DFT results

Formula  Case  Method  Remark  Result
wet-chemical oxidation of the Ge–Ge bond in the germanium model GeH2(GeH3)-GeH3 with aqueous H2O2 as the oxidant  oxidation in a single elementary step, 1 molar etchant, 4 more waters included explicitly  ωB97M-V/SMD//B3LYP-D4  this method missed its lab check  ΔE_elec of the reactant complex vs. separated reactants -27.0 kJ mol⁻¹; electronic energy of the transition state relative to the separated reactants (2 Ge-O bonds form, Ge-Ge breaks and O-O breaks) 115.7 kJ/mol; electronic energy of the post-reaction complex with respect to the separated reactants -381.8 kJ mol⁻¹
reaction of Si(NH2)(OH)2-NHSiH3 (Si3N4 cluster model) with two HF in water to break the Si–N bond  explicit solvation by 3 extra waters, 1 molar etchant in preassociated form, associative channel  ωB97M-V/SMD//B3LYP-D4  this method missed its lab check  ΔE_elec of the reactant complex vs. separated reactants -78.1 kJ mol⁻¹; E_el(TS1) − E_el(separated reactants) for Si–F bond formation with H transfer -66.0 kJ mol⁻¹; relative electronic energy of the first intermediate (adduct, separated reactants = 0) -120.5 kJ mol⁻¹; E_el(TS2, 2 H transfers) − E_el(separated reactants) -90.7 kJ mol⁻¹; electronic energy of the adduct intermediate IM2 with respect to the separated reactants -139.1 kJ mol⁻¹; electronic energy of the post-reaction complex with respect to the separated reactants -176.8 kJ mol⁻¹
oxidation of the Si–Si bond in the silicon cluster model SiH2(SiH3)-SiH3 by HO2⁻ in aqueous solution  microsolvated by 2 additional H2O, c(etchant) = 1 mol/L, oxidation in multiple steps  ωB97M-V/SMD//B3LYP-D4  this method missed its lab check  ΔE_elec of the reactant complex vs. separated reactants -28.3 kJ mol⁻¹; electronic energy of the intact-bond intermediate relative to the reactant asymptote -44.4 kJ mol⁻¹; TS2 electronic energy relative to separated reactants (Si-O forms, Si-Si breaks, O-O breaks, H transfer) -1.7 kJ mol⁻¹; electronic energy of the post-reaction complex with respect to the separated reactants -549.7 kJ mol⁻¹
Al–O bond cleavage in Al(OH)2(H2O)-OAl(OH)2(H2O) (a cluster model of Al2O3) by H2O2 in aqueous solution with the reagent's O–O bond left intact  extra explicit waters: 3, etchant: 1 M, path: new group binds to the metal first  ωB97M-V/SMD//B3LYP-D4  this method missed its lab check; includes the metal's uptake of water; the metal may hold too few waters; forms with a further bridge, which can be much lower, were left out  ΔE_elec of the reactant complex vs. separated reactants -93.0 kJ mol⁻¹; ΔE_elec (separated reactants → Int2, bond intact, new metal-bound group other than H2O) -88.5 kJ mol⁻¹; electronic energy of TS3 (Al–O bond cleavage and H transfer) relative to separated reactants -46.2 kJ mol⁻¹
reaction of the HF2⁻ anion with ScCl2(H2O)–NHSc(OH)2(H2O) (model compound for ScN) that cleaves the Sc–N linkage in water  extra explicit waters: 3, etchant: 1 M, path: new group binds to the metal first  ωB97M-V/SMD//B3LYP-D4  this method missed its lab check; includes the metal's uptake of water; the metal may hold too few waters; forms with a further bridge, which can be much lower, were left out  ΔE_elec of the reactant complex vs. separated reactants -189.1 kJ mol⁻¹; ΔE_elec of TS1 (Sc-F formation) vs. separated reactants -162.0 kJ mol⁻¹; ΔE_elec of Int1 (incoming non-aqua ligand coordinated to the metal, bond not yet cleaved) relative to infinitely separated reactants -239.7 kJ mol⁻¹; electronic energy of TS2 (Sc–F bond formation) relative to separated reactants -200.7 kJ mol⁻¹; ΔE_elec (separated reactants → Int2, bond intact, new metal-bound group other than H2O) -258.4 kJ mol⁻¹; electronic energy of the post-reaction complex with respect to the separated reactants -315.6 kJ mol⁻¹
the aqueous cleavage of the Hf-O bond of HfF3-OHf(OH)3 (a cluster model of HfO2) by HF2⁻  3 further explicit waters, etchant at 1 mol/L, a path on which the metal first binds the new group  ωB97M-V/SMD//B3LYP-D4  this method missed its lab check; includes the metal's uptake of water; the metal may hold too few waters; forms with a further bridge, which can be much lower, were left out  ΔE_elec of the reactant complex vs. separated reactants -184.5 kJ mol⁻¹; E_el(TS1) − E_el(separated reactants) for Hf–F bond formation with H transfer -170.0 kJ mol⁻¹; ΔE_elec of Int1 (incoming non-aqua ligand coordinated to the metal, bond not yet cleaved) relative to infinitely separated reactants -267.1 kJ mol⁻¹; electronic energy of transition state 2 with respect to the isolated reactants, Hf-F formation and H transfer -225.2 kJ mol⁻¹; ΔE_elec (separated reactants → Int2, bond intact, new metal-bound group other than H2O) -296.7 kJ mol⁻¹; ΔE_el of the Hf–O bond-breaking transition state TS3 vs. separated reactants -245.3 kJ mol⁻¹
Zn–S oxidation by Br2(aq) in ZnS modeled as the Zn(OH)(H2O)2-SH cluster  microsolvated by 3 additional H2O, c(etchant) = 1 mol/L, oxidation in multiple steps  ωB97M-V/SMD//B3LYP-D4  this method missed its lab check; includes the metal's uptake of water; the metal may hold too few waters  ΔE_elec of the reactant complex vs. separated reactants -67.4 kJ mol⁻¹; ΔE_elec of TS1 (S-Br formation) vs. separated reactants -59.4 kJ mol⁻¹; electronic energy of the first intermediate relative to the separated reactants (with the bond whole and no new group other than water on the metal) -98.7 kJ/mol; TS2 electronic energy relative to the reactant asymptote, Br-Br cleavage with transfer of 2 H -95.5 kJ mol⁻¹; electronic energy of the second intermediate relative to the separated reactants (with the bond whole and no new group other than water on the metal after the oxidant has split) -231.3 kJ/mol; electronic energy of the third intermediate relative to the separated reactants (with the bond whole and a new group other than water on the metal after the oxidant has split) -256.6 kJ/mol
SnF3-OSi(OH)3 (cluster model of tin silicate) undergoing acid hydrolysis of its Sn-O bond by H3O⁺ in water  3 extra explicit H2O, [etchant] = 1 M, hydrolysis pathway  ωB97M-V/SMD//B3LYP-D4  this method missed its lab check; includes the metal's uptake of water; the metal may hold too few waters; forms with a further bridge, which can be much lower, were left out  ΔE_elec of the reactant complex vs. separated reactants -173.9 kJ mol⁻¹; electronic barrier to Sn–O bond scission measured from the separated reactants -124.3 kJ mol⁻¹; electronic energy of the post-reaction complex with respect to the separated reactants -168.4 kJ mol⁻¹
Si–Si bond cleavage by aqueous NH2O⁻ at the (100)-like SiH2-Si edge site of the H-terminated Si10 cage cluster  with 3 extra explicit water molecules and 1 M etchant, via an associative route  ωB97M-V/SMD//B3LYP-D4  this method missed its lab check  ΔE_elec of the reactant complex vs. separated reactants -39.7 kJ mol⁻¹; ΔE_elec of TS1 (Si-O formation) vs. separated reactants -42.7 kJ mol⁻¹; relative electronic energy of the first intermediate (adduct, separated reactants = 0) -59.0 kJ mol⁻¹; ΔE‡_elec (separated reactants → TS2, Si–Si bond rupture) -23.1 kJ mol⁻¹; electronic energy of the bond-cleaved second intermediate (new substituent at the center) measured from the reactants at infinite separation -49.9 kJ mol⁻¹; ΔE_el of INT3 relative to the separated reactants, bond broken and new group on the center -25.7 kJ mol⁻¹
cleavage of the Ti–O bond by H2SO4 in water for the Ti(OH)3-OTi(OH)3 cluster model of TiO2  1 M pre-complexed etchant, +3 explicit H2O, new metal-ligand bond forms first  ωB97M-V/SMD//B3LYP-D4  this method missed its lab check; includes the metal's uptake of water; the metal may hold too few waters; forms with a further bridge, which can be much lower, were left out  ΔE_elec of the reactant complex vs. separated reactants -143.1 kJ mol⁻¹; ΔE_elec of Int1 (incoming non-aqua ligand coordinated to the metal, bond not yet cleaved) relative to infinitely separated reactants -155.5 kJ mol⁻¹; electronic energy ΔE of the second TS (transfer of H) measured from the separated reactants -103.4 kJ mol⁻¹; ΔE_elec (separated reactants → Int2, bond intact, new metal-bound group other than H2O) -138.6 kJ mol⁻¹; ΔE_el of the Ti–O bond-breaking transition state TS3 vs. separated reactants -127.6 kJ mol⁻¹; electronic energy of the post-reaction complex with respect to the separated reactants -125.7 kJ mol⁻¹
aqueous cleavage of the Si-Si bond of SiH-Si at a corner of a ten-atom cage cut from silicon and capped with H, as on a (111) face (a cluster model of silicon) by water (helped by H3PO4)  with 3 extra explicit water molecules and 1 M etchant, via an associative route  ωB97M-V/SMD//B3LYP-D4  this method missed its lab check  ΔE_elec of the reactant complex vs. separated reactants -33.1 kJ mol⁻¹; E_el(TS1) − E_el(separated reactants) for Si–O bond formation with H transfer 109.2 kJ mol⁻¹; relative electronic energy of the first intermediate (adduct, separated reactants = 0) 94.2 kJ mol⁻¹; ΔE‡_elec (separated reactants → TS2, Si–Si bond rupture) 92.1 kJ mol⁻¹; electronic energy of the bond-cleaved second intermediate (new substituent at the center) measured from the reactants at infinite separation 92.9 kJ mol⁻¹; ΔE(TS3) vs. separated reactants (2 H transfers) 100.0 kJ mol⁻¹
Si–H bond breaking in the silicon cluster model Si(SiH3)F2–H by the HF2⁻ anion and NH4⁺ cation in aqueous solution  explicit solvation by 3 extra waters, 1 molar etchant in preassociated form, associative channel  ωB97M-V/SMD//B3LYP-D4  this method missed its lab check  ΔE_elec of the reactant complex vs. separated reactants -35.3 kJ mol⁻¹; relative electronic energy of the first intermediate (adduct, separated reactants = 0) -61.1 kJ mol⁻¹; electronic energy of transition state 2 with respect to the isolated reactants, Si-F formation and H transfer -38.7 kJ mol⁻¹; electronic energy of the adduct intermediate IM2 with respect to the separated reactants -47.0 kJ mol⁻¹; electronic energy of the third transition state relative to the separated reactants (Si-H breaks and H transfer) -25.3 kJ/mol; electronic energy of the post-reaction complex with respect to the separated reactants -153.4 kJ mol⁻¹
cleavage of the Si–O bond in Si(CH3)(OH)2-OSiH3, a molecular model of low-k organosilicate glass, by the HF2⁻ ion in water  with 4 extra explicit water molecules and 1 M etchant, via an associative route  ωB97M-V/SMD//B3LYP-D4  this method missed its lab check  ΔE_elec of the reactant complex vs. separated reactants -46.5 kJ mol⁻¹; ΔE_elec of TS1 (Si-F formation) vs. separated reactants -7.1 kJ mol⁻¹; adduct-intermediate electronic energy measured from the reactants at infinite separation -21.3 kJ mol⁻¹; electronic energy of the second transition state (Si–O bond breaking with hydrogen transfer) with respect to the isolated reactants -10.2 kJ mol⁻¹; electronic energy of the post-reaction complex with respect to the separated reactants -52.8 kJ mol⁻¹